{"formula": "Mo(110)-(2×1)-O (θ = 1/2, 3-fold hollow sites)", "case": "surface O atom (bonded to 3 Mo, and to Al of the adsorbate; 0.2 Å above the adsorbate-free surface's top heavy atom; one of 2 alike) beside reacted AlCl3 (split into AlCl2 (on O) and Cl (on Mo)), coverage 0.89 × 10¹⁴ cm⁻²", "xc": "PBEsol ΔSCF on r2SCAN+rVV10 geometries", "remark": "its lab check passed, but had no case like this; other products may be lower", "O 1s core-electron binding energy (CEBE) from E_F on a scale anchored to one measured line [eV]": 531.18}
{"formula": "TiN(001)/m-HfO2(010)/TiN(001) stack with 7.5 extra O atoms per nm²", "case": "O atom (bonded to 1 Ti at 1.93 Å and 2 Hf at 2.04 to 2.08 Å; 2.1 Å into the monoclinic HfO2(010) from the electrode's outer plane) in a stack", "xc": "LAK ΔSCF on r2SCAN geometries", "remark": "atoms' shifts narrowly missed their lab check; one small model of the interface; the oxide's binding energies are probably too high", "BE(O 1s) from the Fermi level after calibration against a single measured line [eV]": 529.91}
{"formula": "α-cristobalite SiO2 (101) with silanol number α_OH = 4.9 nm⁻² (single silanols)", "case": "surface O atom (bonded to H, and to Al of the adsorbate; accepting an H bond from O; 1.1 Å above the adsorbate-free surface's top heavy atom) beside reacted AlCl (turned into AlClHO (with OH from the slab, on O and Si)), coverage 0.61 × 10¹⁴ cm⁻²", "xc": "PBEsol ΔSCF on r2SCAN+rVV10 geometries", "remark": "its lab check passed, but had no case like this; other products may be lower", "O 1s XPS binding energy referred to the vacuum level of the surface before adsorption and calibrated to a single measured peak [eV]": 537.92, "O 1s chemical shift referenced to the substrate's own O 1s line [eV]": -0.02}
{"formula": "hydroxylated alpha-phase Al2O3 (0001) with 15.3 × 10¹⁴ bridging OH groups per cm²", "case": "surface O atom (bonded to H and 2 Al, and to Sn of the adsorbate; donating 2 H bonds to O; 0.1 Å above the adsorbate-free surface's top heavy atom) beside intact adsorbed Sn(OMe)4, coverage 0.73 × 10¹⁴ cm⁻²", "xc": "HSE06 ΔSCF on r2SCAN+rVV10 geometries", "remark": "its lab check passed, but had no case like this", "O 1s XPS binding energy referred to the vacuum level of the surface before adsorption and calibrated to a single measured peak [eV]": 536.57, "O 1s chemical shift referenced to the substrate's own O 1s line [eV]": 2.42}
{"formula": "Si(100)-(2×1), with one F on each dimer atom", "case": "O atom (in C7H5CoO2; bonded to C, and to Si of the surface) of reacted CoCp(CO)2 (inserted into a surface Si-Si bond), coverage 0.85 per nm²", "xc": "HSE06 ΔSCF on r2SCAN+rVV10 geometries", "remark": "its lab check passed, but had no case like this; other products may be lower", "O 1s XPS binding energy referred to the vacuum level of the surface before adsorption and calibrated to a single measured peak [eV]": 538.04}
{"formula": "MgO with a hydroxylated (111) face carrying bridging OH at an areal density of 13.1 nm⁻²", "case": "surface O atom (bonded to 3 Mg, and to Mg of the adsorbate; level with the adsorbate-free surface's top heavy atom) beside the adsorbed product of the step O-H* + MgCp2 → O-Mg(C5H5)* + CpH, coverage 1.09 × 10¹⁴ cm⁻²", "xc": "HSE06 ΔSCF on r2SCAN+rVV10 geometries", "remark": "its lab check passed, but had no case like this; the product may have lower forms", "O 1s XPS binding energy referred to the vacuum level of the surface before adsorption and calibrated to a single measured peak [eV]": 531.12, "O 1s chemical shift referenced to the substrate's own O 1s line [eV]": -0.97}
{"formula": "bare CoSi2(111) slab whose topmost trilayer is Si–Co–Si", "case": "O atom (bonded to H and C, and to Si of the surface) of intact adsorbed iPrOH, coverage 0.91 × 10¹⁴ cm⁻²", "xc": "r2SCAN ΔSCF on r2SCAN+rVV10 geometries", "remark": "its lab check passed, but had no case like this", "O 1s core-electron binding energy (CEBE) from E_F on a scale anchored to one measured line [eV]": 534.02}
{"formula": "OH-terminated m-ZrO2(-111) (4.5 bridging OH nm⁻²)", "case": "surface O atom (bonded to H and Zr, and to Hf of the adsorbate; 0.8 Å above the adsorbate-free surface's top heavy atom) beside reacted Hf(NEtMe)4 (turned into C12H33HfN4 (with H from the slab, on O and Zr)), coverage 0.75 × 10¹⁴ cm⁻²", "xc": "HSE06 ΔSCF on r2SCAN+rVV10 geometries", "remark": "its lab check passed, but had no case like this; other products may be lower", "O 1s XPS binding energy referred to the vacuum level of the surface before adsorption and calibrated to a single measured peak [eV]": 536.11, "O 1s chemical shift referenced to the substrate's own O 1s line [eV]": 1.48}
{"formula": "bare Ir(111)", "case": "O atom (bonded to C, and to Ir of the surface) of intact adsorbed COS, coverage 0.98 per nm²", "xc": "r2SCAN ΔSCF on r2SCAN+rVV10 geometries", "remark": "its lab check passed, but had no case like this; at best metastable, as a reacted form is lower", "O 1s core-electron binding energy (CEBE) from E_F on a scale anchored to one measured line [eV]": 531.39}
{"formula": "amorphous HfO2 with 6.7 OH per nm²", "case": "surface O atom (bonded to 2 Hf, and to B of the adsorbate; 1.8 Å below the adsorbate-free surface's top heavy atom) beside intact adsorbed BF3, coverage 0.84 per nm²", "xc": "r2SCAN ΔSCF on r2SCAN+rVV10 geometries", "remark": "its lab check passed, but had no case like this; one small patch, and a learned potential made the glass; a bond of the surface opens", "O 1s XPS binding energy referred to the vacuum level of the surface before adsorption and calibrated to a single measured peak [eV]": 535.63, "O 1s chemical shift referenced to the substrate's own O 1s line [eV]": 1.28, "O 1s CLS in the initial-state approximation, relative to the substrate peak [eV]": 0.35, "core-hole screening contribution to the O 1s BE shift relative to the substrate signal [eV]": 0.93}
{"formula": "O-precovered Ru(0001) (0.25 ML, hcp sites, 2×2)", "case": "surface O atom (bonded to Ru, and to W of the adsorbate; 0.8 Å above the adsorbate-free surface's top heavy atom) beside intact adsorbed WF6, coverage 0.99 × 10¹⁴ cm⁻²", "xc": "RPBE ΔSCF on r2SCAN+rVV10 geometries", "remark": "its lab check passed, but had no case like this; partly dissociated, with a bond stretched by over 18%; a bond of the surface opens", "O 1s core-electron binding energy (CEBE) from E_F on a scale anchored to one measured line [eV]": 530.21}
{"formula": "a-InGaZnO4 functionalized with OH at 6.9 groups/nm²", "case": "surface O atom (bonded to Zn and Ga, and to Ga of the adsorbate; 0.6 Å below the adsorbate-free surface's top heavy atom) beside the adsorbed product of the step O-GaMe2* + H2O → O-GaMe(OH)* + CH4 (earlier: GaMe3 binds at O-H and loses Me as CH4), coverage 0.86 × 10¹⁴ cm⁻²", "xc": "HSE06 ΔSCF on r2SCAN+rVV10 geometries", "remark": "its lab check passed, but had no case like this; one small patch, and a learned potential made the glass; the surface is metastable, as it has a lower form; the product may have lower forms", "O 1s XPS binding energy referred to the vacuum level of the surface before adsorption and calibrated to a single measured peak [eV]": 535.06, "O 1s chemical shift referenced to the substrate's own O 1s line [eV]": 0.52}